First-principles data

VASP (PBEsol with hybrid band edges) run on gallium-doped GeO2 with a dopant concentration of 10^18.3 cm⁻³, grown at 700 °C with anion share 0.9 and a hydrogen partial pressure of 10^−0.5 bar (remark: hydrogen from H2 or its compound with the anion, whichever gives it the lower chemical potential) finished: acceptor ionization energy = 0.178 eV